Computed values

Within hybrid DFT (HSE06), NaTaO3 [R3c] is found to have a mean electron mass of 0.53 electron masses.
MnRhZn2 [P4/mmm] was studied in hybrid DFT (HSE06) (remark: doubtful: it includes the strain energy of another functional's geometry), where its energy of formation equals -0.38 eV per atom.
Within MACE-MPA-0 (machine-learned potential), AuMnS2 [P2/c] is found to have a volume of 18.5 Å³ per atom.
A 2D sheet of TaSe2 was studied in DFT (LDA), where its density of states within about 0.2 eV of the Fermi level equals 0.611 states/eV per atom.
Within DFT-PBEsol, TiNb [P-6m2] (periodic 1/1 multilayer) is found to have a density of states within about 0.4 eV of the Fermi level of 1.364 states/eV per atom.
Within PET-OMat-S (machine-learned potential), MnRuAs2P2 [P2] (periodic 2/2 multilayer) is found to have a shear modulus (Hill average) of 91.72 GPa, a Young's modulus (Hill average) of 229.8 GPa, a Poisson's ratio (Hill average) of 0.253, a longitudinal speed of sound in a polycrystal of 6.442 km/s, a transverse speed of sound in a polycrystal of 3.706 km/s and an elastic Debye temperature of 494.2 K.
Within DFT-PBEsol, AgRhCo [Pmm2] is found to have a volume of 13.8 Å³ per atom.
Fe2Co4AlGa [P4/mmm] (1 + 1 superlattice) was studied in hybrid DFT (HSE06), where its computed band gap equals 0.00 eV.